{"compound": "amorphous GaZnO_x (Ga/Zn = 2/1)", "system": "O atom (bonded to 2 Ga and 1 Zn at 1.85 to 1.98 Å) (the higher in coupling of 2 such), defect-free quenched configuration #3", "method": "HSE06 on r2SCAN geometries", "remark": "such values missed their lab check; a learned potential made the glass", "quadrupole coupling C_Q of ¹⁷O [MHz]": 5.86}
{"compound": "amorphous oxide with a metal composition of In:Ga:Zn = 2:1:3", "system": "O atom (bonded to 2 In and 1 Zn; 2.75 Å from the defect) at interstitial H (charge -1; as H on metal; nearest metals In at 1.9 Å, In at 2.5 Å, In at 2.5 Å, Zn at 2.5 Å and Ga at 2.7 Å)", "method": "HSE06 on r2SCAN geometries", "remark": "such values missed their lab check; a learned potential made the glass; usually not the lowest form at this charge", "quadrupole coupling C_Q of ¹⁷O [MHz]": 4.15}
{"compound": "amorphous InZnO_x (In/Zn = 1/1)", "system": "O atom (bonded to 1 In and 3 Zn; 3.93 Å from the defect) at interstitial H (charge -1; as a hydroxyl; nearest metals Zn at 2.5 Å, Zn at 2.5 Å, In at 2.6 Å, In at 2.9 Å and In at 3.1 Å)", "method": "HSE06 on r2SCAN geometries", "remark": "such values missed their lab check; a learned potential made the glass; it may ionize in a larger cell; metals trap two of the electrons, and in HSE06 such forms are almost never as stable as charge +1; includes a lasting rearrangement of the glass", "quadrupole coupling C_Q of ¹⁷O [MHz]": -0.79}
{"compound": "amorphous In2O3 (a-In2O3)", "system": "O atom (bonded to 4 In; 3.00 Å from the defect) at an O vacancy holding two H (charge +2; as one H on metal and a hydroxyl; the missing O was bonded to 4 In; nearest metals In at 2.1 Å, In at 2.1 Å, In at 2.4 Å, In at 2.6 Å and In at 3.5 Å)", "method": "LAK on r2SCAN geometries", "remark": "such values missed their lab check; a learned potential made the glass", "quadrupole coupling C_Q of ¹⁷O [MHz]": 1.08}
{"compound": "amorphous oxide with a metal composition of In:Ga:Zn = 3:2:1", "system": "O atom (bonded to 1 In, 1 Ga and 2 Zn; 3.08 Å from the defect) at interstitial H (charge +1; as a hydroxyl; nearest metals In at 2.3 Å, In at 2.5 Å, In at 2.6 Å, Zn at 2.7 Å and In at 2.8 Å)", "method": "r2SCAN meta-GGA", "remark": "such values missed their lab check; a learned potential made the glass", "quadrupole coupling C_Q of ¹⁷O [MHz]": 2.38, "field-gradient asymmetry η": 0.09}
{"compound": "amorphous In-Ga oxide (In:Ga = 1:5)", "system": "O atom (bonded to 2 In and 1 Ga; 3.84 Å from the defect) at interstitial H (charge -1; as H on metal; nearest metals Ga at 1.5 Å, Ga at 2.2 Å, Ga at 2.6 Å, Ga at 3.2 Å and Ga at 3.3 Å)", "method": "HSE06 on r2SCAN geometries", "remark": "such values missed their lab check; a learned potential made the glass; usually not the lowest form at this charge", "quadrupole coupling C_Q of ¹⁷O [MHz]": -3.13}
{"compound": "amorphous GaZnO_x (Ga/Zn = 5/1)", "system": "O atom (bonded to 3 Ga at 1.85 to 2.01 Å), defect-free quenched configuration #8", "method": "r2SCAN meta-GGA", "remark": "such values missed their lab check; a learned potential made the glass", "quadrupole coupling C_Q of ¹⁷O [MHz]": 5.65, "field-gradient asymmetry η": 0.21}
{"compound": "low-density amorphous InGaZnO4 (4.75 g/cm³)", "system": "O atom (bonded to 2 Ga and 1 Zn; 2.95 Å from the defect) at an O vacancy with one H 4.1 Å away (charge +1; as H on metal; the missing O was bonded to 2 Ga and 1 Zn; the metals nearest to the vacant site are Zn at 2.0 Å, Ga at 2.5 Å, Ga at 3.3 Å, In at 3.6 Å and In at 3.7 Å)", "method": "LAK on r2SCAN geometries", "remark": "such values missed their lab check; a learned potential made the glass; includes a lasting rearrangement of the glass", "quadrupole coupling C_Q of ¹⁷O [MHz]": 4.28}